formula & symmetry & case & method & remark & formation enthalpy [eV] \\
\hline
Al4As3Sb & P3m1 & neutral As-on-Sb antisite (site 2 of 2), 64-atom cell, from the pure elements & rMS-RPBEl & doubtful: it includes the strain energy of another functional's geometry & -1.05 \\
NiCo4WSi9 & R3m, #160 & Ni_i (q = 0), 45-atom supercell, referenced to the pure elements & HSE & doubtful: it includes the strain energy of another functional's geometry & -0.05 \\
SnKFBr2 & P21/m, #11 & V_Br (q = 0) (5-fold site), 30-atom supercell, referenced to the pure elements & optB88-vdW & doubtful: it includes the strain energy of another functional's geometry & 3.64 \\
ZnAuNi2 & P4/mmm, #123 & Zn_Au (q = 0), 32-atom supercell, referenced to the pure elements & r²SCAN & - & -0.42 \\
Pd3MgSr2Ge4 & P-4m2, #115 & Mg_Pd (q = 0) (5-fold site), 30-atom supercell, referenced to the pure elements & r2SCAN+SOC & doubtful: it includes the strain energy of another functional's geometry & 1.06 \\
AlB2P3 & Pmm2, #25 & V_B (q = 0) (site 3 of 3), 48-atom supercell, referenced to the pure elements & DFT-LDA & doubtful: it includes the strain energy of another functional's geometry & 2.10 \\
Pt2Sn2TaSe10 & P-3m1, #164 & Ta_Sn (q = 0), 45-atom supercell, referenced to the pure elements & optB88-vdW & doubtful: it includes the strain energy of another functional's geometry & -1.71 \\
In5As2Sb3 & Cm & neutral H interstitial, 30-atom cell, from the pure elements & DFT-LDA & doubtful: it includes the strain energy of another functional's geometry & 0.81 \\
B4P2AsSb & P-4m2, #115 & V_P (q = 0), 32-atom supercell, referenced to the pure elements & vdW-DF2 & doubtful: the cell, or its vacuum, may be too small for this result & 4.37 \\
Al4Co2TaTi & Pmm2, #25 & V_Ta (q = 0), 32-atom supercell, referenced to the pure elements & GGA-PBEsol & - & 1.28 \\
TiSn3S4Te4 & C2/m & neutral Te interstitial, 36-atom cell, from the pure elements & r²SCAN & - & 1.34 \\
Mg3TaIr4 & P4/mmm & neutral Ta vacancy, 32-atom cell, from the pure elements & OFR2 & doubtful: it includes the strain energy of another functional's geometry & 5.77 \\